Computed values

Task: estimate the DFT-PBEsol result for PtSTe (space group F-43m).
Answer: theoretical band gap 0.6 eV